Simulation summary

- SiF$_{4}$ bound to the Si-terminated (210) face of HfSi (unit cell with b < c < a): rev-vdW-DF2 change in zero-point energy upon adsorption 0.02 eV, net Bader charge of the adsorbate -0.08 e, ΔΦ$_{ads}$ at an area of 1.07 nm² per adsorbate -0.27 eV, ω$_{max}$ of the adsorbate (harmonic) 998 cm⁻¹
- non-crystalline Al$_{2}$O$_{3}$ layer over a non-crystalline InGaZnO$_{4}$ underlayer, O atom (bonded to 2 Zn at 1.97 to 2.05 Å and 2 In at 2.15 to 2.30 Å; 2.7 Å from the defect's centre; 6.9 Å into the amorphous InGaZnO4 from the interface) at an O vacancy with added F (charge +1; 6.0 Å into the amorphous InGaZnO4 from the interface) in a stack: HSE06 ΔSCF (remark: atoms' shifts narrowly missed their lab check; one small model of the interface; includes a wider rearrangement of the stack) O 1s chemical shift relative to the same atom in the absence of the defect 0.50 eV